| Crystal | Case | Functional | Remark | Result |
|---|---|---|---|---|
| low-density amorphous InGaZnO4 (5.53 g/cm³) | In atom (with a share of the trapped electrons; neighbours O at 2.08, 2.16, 2.38 and 2.40 Å; nearest metal Ga at 2.76 Å; 1.81 Å from the defect) at an O vacancy (charge 0; the missing O was bonded to 2 In and 2 Ga; nearest metals Ga at 1.7 Å, In at 1.8 Å, In at 2.4 Å, Ga at 2.5 Å and In at 3.3 Å) | r2SCAN meta-GGA | such values missed their lab check, which had only other elements; a learned potential made the glass | C_Q (e²qQ/h) of ¹¹⁵In -325 MHz; quadrupole asymmetry parameter η 0.45 |
| amorphous In2O3 | In atom (bonded to 5 O at 2.05 to 2.28 Å), defect-free, quenched sample 2 | LAK on r²SCAN geometries | such values missed their lab check, which had only other elements; a learned potential made the glass | C_Q (e²qQ/h) of ¹¹⁵In -144 MHz |
| amorphous indium zinc oxide with an atomic In:Zn ratio of 1:2 | In atom (with a share of the trapped electrons; neighbours O at 2.09, 2.10, 2.17, 2.21 and 2.63 Å; nearest metal In at 2.96 Å; 2.31 Å from the defect) at an O vacancy holding one H (charge -1; as H on metal; the missing O was bonded to 4 In; nearest metals In at 1.9 Å, In at 2.2 Å, In at 2.3 Å, In at 2.7 Å and Zn at 2.9 Å) | r2SCAN meta-GGA | such values missed their lab check, which had only other elements; a learned potential made the glass; it may ionize in a larger cell; metals trap two of the electrons, and in HSE06 such forms are almost never as stable as charge +1; the sign means little, as η is near 1 | C_Q (e²qQ/h) of ¹¹⁵In -264 MHz; quadrupole asymmetry parameter η 0.87 |
| amorphous In-Ga-Zn oxide (In:Ga:Zn = 2:1:1) | In atom (bonded to 5 O; 2.75 Å from the defect) at an O vacancy (charge 0; the missing O was bonded to 3 In and 1 Ga; nearest metals In at 1.5 Å, In at 1.9 Å, Ga at 2.4 Å, In at 2.8 Å and Zn at 3.2 Å) | r2SCAN meta-GGA | such values missed their lab check, which had only other elements; a learned potential made the glass; includes a lasting rearrangement of the glass | C_Q (e²qQ/h) of ¹¹⁵In 152 MHz; quadrupole asymmetry parameter η 0.81 |